First-principles data

GGA-PBEsol run on Sc4La3BiO12 (P1, no. 1) finished: longitudinal speed of sound in a polycrystal = 5.987 km/s, transverse speed of sound in a polycrystal = 3.357 km/s, elastic Debye temperature = 470.7 K
r²SCAN run on ordered Ru2NiAl0.5Ga2.5 (I4mm, no. 107) finished: longitudinal speed of sound in a polycrystal = 5.916 km/s, transverse speed of sound in a polycrystal = 3.199 km/s, elastic Debye temperature = 452.2 K
GGA-PBEsol run on Cu2InBSe4 (I-4, no. 82) finished: longitudinal speed of sound in a polycrystal = 4.516 km/s, transverse speed of sound in a polycrystal = 2.308 km/s, elastic Debye temperature = 282.7 K
HSE run on ordered In0.25Ga0.75P0.5Sb0.5 (Amm2, no. 38) finished: longitudinal speed of sound in a polycrystal = 4.732 km/s, transverse speed of sound in a polycrystal = 2.739 km/s, elastic Debye temperature = 306.2 K
PET-MAD-S 1.6+D3(BJ) (machine-learned potential) run on Ag3NbSe4 (P-43m) finished: longitudinal speed of sound in a polycrystal = 2.504 km/s, transverse speed of sound in a polycrystal = 1.351 km/s, elastic Debye temperature = 146.1 K
GGA-PBEsol run on Mg2LaYZn4In2 (C222) finished: longitudinal speed of sound in a polycrystal = 4.318 km/s, transverse speed of sound in a polycrystal = 2.388 km/s, elastic Debye temperature = 286.7 K
AM05 run on Be4Te3O (P-43m, no. 215) finished: longitudinal speed of sound in a polycrystal = 5.160 km/s, transverse speed of sound in a polycrystal = 3.005 km/s, elastic Debye temperature = 383.1 K
GGA-PBEsol run on Mg3Hf2TiZr3Pd3 (Cmm2, no. 35) (remark: doubtful: it relaxed to a cell whose proportions differ from the given one's by over 8%) finished: longitudinal speed of sound in a polycrystal = 4.426 km/s, transverse speed of sound in a polycrystal = 2.359 km/s, elastic Debye temperature = 293.9 K
PET-MAD-S 1.6 (machine-learned potential) run on Ti3Cu (Pm-3n) finished: longitudinal speed of sound in a polycrystal = 5.953 km/s, transverse speed of sound in a polycrystal = 3.232 km/s, elastic Debye temperature = 431.8 K
GGA-PBEsol run on Mg2CdC3N6 (C2/m) finished: longitudinal speed of sound in a polycrystal = 6.399 km/s, transverse speed of sound in a polycrystal = 2.869 km/s, elastic Debye temperature = 426.2 K
GGA-PBEsol run on Ca6SeTeS4 (C2, no. 5) finished: longitudinal speed of sound in a polycrystal = 5.614 km/s, transverse speed of sound in a polycrystal = 3.337 km/s, elastic Debye temperature = 379.9 K
GGA-PBEsol run on LaSi4Ge (Cm, no. 8) finished: longitudinal speed of sound in a polycrystal = 5.540 km/s, transverse speed of sound in a polycrystal = 3.093 km/s, elastic Debye temperature = 387.6 K